We ran r2SCAN on SrBi3 [Pm-3m, no. 221] and found that its incompressibility is 46 GPa.